Computed values

the reaction CH2C(O)CCHC* + O* → CHC(O)CCHC* + OH* on Ir(100) / harmonic transition-state theory on rev-vdW-DF2 (remark: this method missed its lab check on barriers; a lower path, on which other bonds change too, may exist) / log₁₀(k_1/s⁻¹), forward step, per site with θ = 1 for each adsorbed reactant, T = 200 °C 2.9 / log₁₀(k_1/s⁻¹), forward step, per site with θ = 1 for each adsorbed reactant, T = 300 °C 4.8 / log₁₀(k_1/s⁻¹), forward step, per site with θ = 1 for each adsorbed reactant, T = 400 °C 6.1 / log10 k_b (s⁻¹ per site, unit coverages) at 300 °C 0.7
amorphous phase of In-Ga-Zn-O with 1:3:6 cation stoichiometry, Ga atom (bonded to 4 O; 3.86 Å from the defect) at an O vacancy holding one H (charge +1; as H on metal; the missing O was bonded to 4 Zn; nearest metals Zn at 2.0 Å, Zn at 2.0 Å, Zn at 2.9 Å, Zn at 2.9 Å and Zn at 3.3 Å) / r2SCAN (remark: such values missed their lab check; a learned potential made the glass) / C_Q(⁷¹Ga) -15.5 MHz / electric field gradient asymmetry parameter 0.69
otherwise clean GaN(10-10), reaction NH3(g) + CH3* → NH2* + CH4(g) (exchange with a surface group; the molecule's H atom bonds to the surface group's C atom, and the rest of the molecule stays on the surface) at a surface Ga atom, a neighbouring N bears H, 1.32 nm² cell / ωB97M-V//r2SCAN+rVV10 (remark: not checked against measurements; a higher saddle may lie on the way; the barrier may be largely the molecule's release from another site; the saddle covers only a later part of the step; the saddle covers only part of the step) / E_a,rev (from adsorbed products) 0.76 eV
amorphous phase of In-Ga-Zn-O with 2:3:1 cation stoichiometry, O atom (bonded to 3 Ga; to 3 Ga and 1 Zn without the defect; 2.21 Å from the defect) at an O vacancy (charge +2; the missing O was bonded to 3 In and 1 Ga; nearest metals In at 2.4 Å, In at 2.4 Å, In at 2.5 Å, Ga at 2.6 Å and Ga at 2.6 Å) / HSE06 on r2SCAN geometries (remark: such values missed their lab check; a learned potential made the glass; includes a lasting rearrangement of the glass) / ¹⁷O C_Q 5.58 MHz